α-cristobalite SiO2(101) with 4.9 single silanols per nm², band of the O-H stretch of OH bonded to Si (one mode per cell) at the reacting site after the step O-HfCl3* + H2 → O-HfHCl2* + HCl (earlier: HfCl4 binds at O-H and loses Cl as HCl), 1.6 nm² cell; rev-vdW-DF2 (remark: such values missed their lab check in r2SCAN+rVV10; the product may have lower forms); harmonic wavenumber 3666 cm-1